Computed values

Calculations on the gas-phase abstraction pathway from Pt(CH3)2(CO)2 + CH3 to Pt(CH2)(CH3)(CO)2 + CH4 with ωB97M-V//ωB97X-D3(BJ) (remark: this method missed its lab check on activation energies) yield an activation enthalpy ΔH‡ at 298 K for the doublet pathway from isolated reactants of 46.7 kJ/mol.